Simulation summary

Task: estimate the vdW-DF result for ordered Si0.5Ge0.5S2 (I41/a).
Answer: enthalpy of formation -0.64 eV/atom

Q: What does r²SCAN give for CsIF(101) surface (I4/mmm) (8.5-Å-thick slab)?
A: The electron affinity χ is 2.45 eV.

Task: estimate the EAM (force field) result for CoPtCu (I4mm).
Answer: bulk modulus B 173 GPa

Task: estimate the BEEF-vdW result for Au5Al (P-62m).
Answer: electronic density of states near the Fermi level (within about 0.4 eV) 0.294 states/eV per atom

Task: estimate the r²SCAN result for ordered InAs0.5Sb0.5 (P4/nmm) (remark: doubtful).
Answer: electronic density of states near the Fermi level (within about 0.2 eV) 0.321 states/eV per atom

Q: What does GGA-PBEsol give for TiNbC2 (P4/mmm)?
A: The enthalpy of formation is -0.81 eV/atom.

Task: estimate the HSE result for a neutral W-on-Si antisite (next to 1 Nb, 5 Si, 3 Ta and 1 W) in TaNbWSi6 (Fmm2) (27-atom cell).
Answer: electronic density of states near the Fermi level (within about 0.4 eV) 0.254 states/eV per atom

Task: estimate the DFT-LDA result for a neutral Sc vacancy in LaScGa6 (P4/mmm) (32-atom cell, from the pure elements) (remark: doubtful: it includes the strain energy of another functional's geometry).
Answer: ΔEf 2.85 eV